{"compound": "CrAmCmHfO6", "space_group": "No. 216", "method": "r2SCAN+U", "volume [Å3/atom]": 12.6}
{"compound": "YCuP", "space_group": "P-6m2", "method": "DFT-r2SCAN", "density of states at the Fermi level [per eV per atom]": 0.44}
{"compound": "thallium manganese chromium fluoride (Tl2MnCrF6)", "space_group": "No. 139", "method": "DFT-HSE06", "calculated direct band gap [eV]": 2.68, "calculated band-gap energy (incl. SOC) [eV]": 2.40}
{"compound": "barium rhodium hafnium oxide (Ba3Rh2HfO9)", "space_group": "No. 164", "method": "DFT-r2SCAN", "shear modulus [GPa]": 84.2, "Young's modulus (Y) [GPa]": 217, "Poisson ratio": 0.29, "density ρ [g/cm^3]": 7.80, "modulus of hydrostatic compression [GPa]": 173, "elastic anisotropy (universal index)": 0.06}